DFT results

| compound | space group | method | result |
|---|---|---|---|
| YAu₅Al₂ | Immm | DFT-r2SCAN | shortest Au–Al distance 2.47 angstrom; shortest Y–Au distance 3.18 angstrom |
| KNaSc2Cl8 | P2/m | r2SCAN+rVV10 | shortest Sc–Cl distance 2.42 angstrom; shortest Na–Cl distance 2.76 angstrom; shortest K–Cl distance 2.93 angstrom |
| CaAu₈Sb₃ | P1 | DFT-r2SCAN | distance between nearest gold atoms 2.79 angstrom; shortest Au–Sb distance 2.80 angstrom; shortest Ca–Au distance 3.07 angstrom |
| Cu₂O₃ (dicopper trioxide) | Cmmm | DFT-r2SCAN | shortest Cu–O distance 1.81 angstrom |
| Ca₃Ni₆P₅ | Pmmn | DFT-r2SCAN | shortest Ni–P distance 2.21 angstrom; shortest Ca–P distance 2.84 angstrom |
| La₂Rh₃Sn₅ | Ibam | DFT-r2SCAN | shortest Rh–Sn distance 2.58 angstrom; shortest La–Sn distance 3.20 angstrom |
| C₁₀H₁₁N₃O₂ | P-1 | r2SCAN+rVV10 | shortest H–N distance 1.02 angstrom; shortest C–H distance 1.08 angstrom; shortest O–N distance 1.24 angstrom; shortest C–N distance 1.29 angstrom |
| Ac₂MgCoO₆ | Fm-3m | r2SCAN+U | shortest Co–O distance 1.88 angstrom; shortest Mg–O distance 2.03 angstrom; shortest Ac–O distance 2.77 angstrom |
| LaCuSb | P6₃/mmc | DFT-r2SCAN | shortest Cu–Sb distance 2.70 angstrom; shortest La–Cu distance 2.99 angstrom; shortest La–Sb distance 3.29 angstrom |
| Ba4Cu3Ag | Pmm2 | DFT-r2SCAN | distance between nearest copper atoms 2.52 angstrom; shortest Cu–Ag distance 2.68 angstrom; shortest Ba–Cu distance 3.22 angstrom; shortest Ba–Ag distance 3.40 angstrom |
| MnZr2S4 | C2/m | DFT-r2SCAN | shortest Mn–S distance 2.50 angstrom; shortest Zr–S distance 2.57 angstrom |
| MgIr₄Si₆ | I-42m | DFT-r2SCAN | shortest Ir–Si distance 2.32 angstrom; shortest Mg–Ir distance 2.84 angstrom |